First-principles data

Task: estimate the DFT-r2SCAN result for a (10-10)-oriented surface of AuBi in P6_3/mmc (7.9 Å film).
Answer: average nearest-neighbor distance 2.843 Å, extent of the slab's atomic coordinates along the surface normal 6.279 Å and smallest interatomic separation 2.779 Å

Q: What does HISS give for a (001)-oriented surface of AgAsS in Pnma (5.9 Å film) (remark: doubtful: it includes the strain energy of another functional's geometry)?
A: The specific surface energy is 0.88 J/m^2.

Task: estimate the DFT-PBEsol result for a neutral Mo_Nb center (next to 7 Mo, 6 Nb and 1 Pt) in Nb6Mo5Pt in C2/m (24-atom cell, from the pure elements).
Answer: formation enthalpy 0.42 eV

Q: What does DFT-HSE06 give for Ba2Mg6SiGe2 in Amm2 (remark: doubtful: it includes the strain energy of another functional's geometry)?
A: The mixing enthalpy with respect to P-62m Ba2Mg6Ge3 and P-62m Ba2Mg6Si3 is 0.013 meV per atom.